First-principles data

Task: estimate the PBEsol, at the ground state's structure result for CaLu2O4 (space group Pnma) (site: Lu).
Answer: estimated EC − E_5d(Ce³⁺) 0.53 eV

Task: estimate the DFT (r2SCAN) result for Zr2Se3S3 (space group Pm).
Answer: E_f -1.31 eV per atom

Q: What does r2SCAN+rVV10 give for VMnSn2Sb2 (space group F222)?
A: The computed Eg is 0.00 eV.

Q: What does DFT (r2SCAN) give for Y4Cu33 (space group P-3m1)?
A: The E_f is -0.11 eV per atom.